Calculated properties

At the r²SCAN+rVV10 level, Sr2BrCl3 in Amm2 shows an electron effective mass mn* (density of states) of 0.44 mₑ, a 300 K effective density of conduction-band states NC of 7.4e+18 per cm³, an energy difference between the first and second conduction bands of 0.41 eV, a valence-band hole effective mass of 2.9 mₑ, a mh* (DOS) of 2.5 mₑ and a hole effective density of states (Nv) at 300 K of 9.9e+19 per cm³.